Computed values

PBEsol gives a (100) slab of GeSiN$_{2}$O (P2$_{1}$) (film 14.4 angstroms in thickness) a nearest-neighbor distance averaged over all atoms of 1.688 Å, a z$_{max}$ − z$_{min}$ of the slab's atomic positions of 12.88 Å and a closest atom–atom distance of 1.605 Å. r2SCAN+D3(BJ) gives an atomically thin sheet of VOCl (Pmmn) (2-layer-thick film) a magnetic moment per atom of 0.67 μ_B/atom. PBEsol predicts that a (0001) slab of C40 TaSi$_{2}$ (P6$_{4}$22) (film 10.9 angstroms in thickness) has a nearest-neighbor distance averaged over all atoms of 2.579 Å, a z$_{max}$ − z$_{min}$ of the slab's atomic positions of 8.935 Å and a closest atom–atom distance of 2.528 Å. PET-OMat-S (machine-learned potential) gives a (100) slab of FeB-type TiSi (Pnma) (film 13.1 angstroms in thickness) an E$_{surf}$ of 2.27 J m-2. optB88-vdW gives an atomically thin sheet of hafnium zirconium sulfide HfZr$_{3}$S$_{8}$ (P$\bar{3}$m1) (1 layer thick) an electron affinity (EA) of 5.39 eV. LDA predicts that a (001) film of LuS (about 11 Å thick, with Zr for the outermost Lu) has a density of states within about 0.2 eV of the Fermi energy of 0.540 states/eV per atom. LDA predicts that the (100) surface of Na3VO4 (I-42m) (5.0 Å film) has a computed energy band gap of 2.61 eV. PBEsol predicts that the (11-20) surface of GeSi3 (R3m) (7.8 Å film, hydrogen-capped) has an ionisation energy of 4.63 eV. LDA gives a (110) slab of β1-NiZn (film 7.7 angstroms in thickness) an E$_{surf}$ of 2.15 J m-2. PBE predicts that a (11$\bar{2}$0) slab of AgGaSbCl (R3m) (film 6.5 angstroms in thickness) has an E$_{surf}$ of 0.23 J m-2. PBEsol predicts that the strontium titanium tin oxide Sr$_{2}$TiSnO$_{6}$ (I4/m) has an E$_{form}$ of -2.78 eV per atom. PET-OMAD-S (machine-learned potential) predicts that the barium lead germanide Ba$_{3}$Pb$_{7}$Ge$_{2}$ (C2/m) has an incompressibility of 31 GPa. PBE predicts that a (11$\bar{2}$0) slab of rosiaite-type CaSb$_{2}$O$_{6}$ (film 7.9 angstroms in thickness) has an electron affinity (EA) of 5.38 eV. PBE predicts that the (100) surface of ZnSnO3 (C2/m) (6.3 Å film) has an electron affinity (EA) of 5.57 eV. SCAN predicts that a sheet of BiSb3Se2Te4 has an ionisation energy of 5.11 eV. PBE predicts that a B-on-C substitution in titanium carbide Ti$_{2}$C (C2/m) (on 1 of 12 sublattice sites) has a lattice parameter along the a axis of 5.358 Å, a lattice constant b of 3.092 Å, a cell length c of 5.144 Å, an average distance from the dopant site to its 6 nearest neighbors of 2.170 Å and a ΔV/V (per-atom volumes) of 0.591 %. PBEsol predicts that a Cs-on-Ba substitution in barium strontium chloride BaSrCl$_{4}$ (P4/mmm) (doped with 25% cesium) has a lattice parameter along the a axis of 4.991 Å, a cell length c of 7.300 Å, an average distance from the dopant site to its 8 nearest neighbors of 3.322 Å and a ΔV/V (per-atom volumes) of 2.490 %. optB88-vdW predicts that a (111) slab of δ-TiH$_{2}$ (film 12.8 angstroms in thickness) has a density of states within about 0.2 eV of the Fermi energy of 0.718 states/eV per atom. r2SCAN predicts that an Ir-on-Pt substitution (12-fold site) in platinum mercury phosphide Pt$_{5}$HgP (P4/mmm) (on 1 of 20 sublattice sites) has a substitutional energy of 1.25 eV. LDA gives a (0001) slab of indium gallium oxide InGaO$_{3}$ (R$\bar{3}$) (film 18.6 angstroms in thickness) an electron affinity (EA) of 4.61 eV. PBE+D3(BJ) gives an atomically thin sheet of α-ZrNBr (2-layer-thick film) a computed energy band gap of 1.83 eV. PBEsol gives a (100) slab of indium gallium aluminum antimonide InGaAlSb$_{3}$ (Imm2) (film 8.9 angstroms in thickness) a computed energy band gap of 0.60 eV. Measurements on ZrO2 (monoclinic, P21/c) find a mean surface energy of 3.4 J/m² (surface enthalpy, anhydrous surface, averaged over facets, calorimetry on nanoparticles). rigid-ion Morse (force field) gives a (001) slab of zirconium oxide ZrO$_{2}$ (Pnma) (film 4.8 angstroms in thickness) an E$_{surf}$ of 0.93 J m-2. r2SCAN+D3(BJ) predicts that a Nb-on-Ta substitution (8-fold site) in tantalum selenide Ta$_{2}$Se (P4/nmm) (on 1 of 16 sublattice sites) has a density of states within about 0.4 eV of the Fermi energy of 0.515 states/eV per atom.